Calculated properties

Calculations on Ba3As2P [P-62m] with optB88-vdW yield an atomic volume of 35.2 Å^3/atom.

Calculations on Ge5SSe2Te2 [R3m, #160] with DFT (r2SCAN) (remark: doubtful: it relaxed to a cell whose proportions differ from the given one's by over 8%) yield a directionally averaged hole effective mass (harmonic mean) of 0.570 m0, a modulus of rigidity (Hill average) of 21.59 GPa, a VRH Young's modulus of 53.00 GPa, an elastic stiffness coefficient c11 of 94.32 GPa and an elastic stiffness coefficient c12 of 28.23 GPa.

With DFT (r2SCAN), we obtain for Zr3C2S [P63/mmc, #194] a basal-plane ρe-ph at room temperature of 15.75 μΩ·cm, a phonon resistivity ρph parallel to c at room temperature of 33.60 μΩ·cm, an electron-phonon coupling strength λ of 0.181 and a mean free path le of conduction electrons at room temperature of 16.02 nm.

With DFT (PBEsol), we obtain for YZr2N3 [P-3m1, #164] a B0 of 235 GPa.

Calculations on CdPtAl5 [P4/mmm, #123] with MACE-MPA-0 (machine-learned potential) yield an atomic volume of 18.0 Å^3/atom.

Calculations on VInSbF6 [P3] with DFT (r2SCAN) (remark: without LO-TO splitting) yield an ω_max(Γ) of 481 cm⁻¹.

Calculations on Ga3AlAs2Bi2 [Cmm2, #35] with r2SCAN+rVV10 yield an atomic volume of 26.8 Å^3/atom.

With SCAN+rVV10, we obtain for dipotassium disulfide (KS) [Immm, #71] an atomic volume of 31.8 Å^3/atom.

With MACE-MPA-0 (machine-learned potential), we obtain for cadmium thioaluminate (CdAl2S4) [P-42m, #111] a formation energy per atom of -0.95 eV per atom.

With PET-OMat-S (machine-learned potential), we obtain for Ag2CuIn [I4/mmm, #139] (same cell size and shape as Pd2CuIn) a lowest q = 0 optical phonon frequency ν_opt (minus sign if imaginary) of 117.7 cm⁻¹.

Calculations on ZnHOF [Cm] with DFT (PBEsol) yield a static εr of 7.8.

Calculations on Rb2YScS4 [P-3m1, #164] with G0W0+BSE yield a binding energy of the first direct exciton of 0.709 eV, a lowest bright exciton energy of 3.626 eV and a RI at 589 nm (incl. excitons) of 2.293.

With DFT (r2SCAN), we obtain for Ag2CdVTe4 [I-42m] (-1% uniaxial strain along [001]) an average DOS within approximately ±0.2 eV of the Fermi level of 0.401 states/eV per atom, a near-EF spin polarization of 81.93 %, a maximum local spin moment of 1.622 μB, an E_strained − E_unstrained of 0.161 meV atom⁻¹ and a σ_uniaxial (tensile > 0) of -0.158 GPa.

With mBEEF, we obtain for Ca4As2ClI [R-3m, #166] a formation energy per atom of -1.72 eV per atom.

Calculations on La2Lu2S4TeSe [C2, #5] with HISS yield an atomic volume of 30.8 Å^3/atom.

With DFT (PBEsol), we obtain for In3Al2N2P3 [R3m, #160] (+2.4% uniaxial strain parallel to [1-100]) an E_strained − E_unstrained of 3.582 meV atom⁻¹ and a σ_uniaxial (tensile > 0) of 2.544 GPa.

Calculations on In3NbS4 [I-43m, #217] with MGGAC (remark: doubtful) yield a directionally averaged hole effective mass (harmonic mean) of 2.064 m0.

With PET-MAD-S 1.6 (machine-learned potential), we obtain for Zr8Pd [I4/mmm, #139] (remark: without LO-TO splitting) an ω_max(Γ) of 178 cm⁻¹.

With LAK, we obtain for Ti6GaSb [Pm-3] an atomic volume of 17.6 Å^3/atom.

Calculations on Hf5ZrC [Cm, #8] with DFT (LDA) yield an average DOS within approximately ±0.4 eV of the Fermi level of 0.881 states/eV per atom.

Calculations on BeCdO2 [I-42d, #122] (P = 6 GPa) with QSGW yield a calculated band gap of 4.15 eV.

Calculations on YRu2P2 [I4/mmm, #139] with DFT (PBEsol) yield a lowest q = 0 optical phonon frequency ν_opt (minus sign if imaginary) of 114.5 cm⁻¹.

Calculations on Pt3S8 [R-3, #148] with r2SCAN+D3(BJ)-ATM yield an average DOS within approximately ±0.4 eV of the Fermi level of 0.454 states/eV per atom.

With hybrid DFT (HSE06), we obtain for YHOSe [P21/m] (-3% biaxial strain in the (001) plane) a lattice constant a of 5.527 angstrom, a b lattice parameter of 3.879 angstrom, a length of lattice vector c of 6.551 angstrom, a density of 4.741 g/cc, a mean nearest-neighbour (NN) spacing of 1.754 angstrom and a minimum first-shell distance around Se of 2.754 angstrom.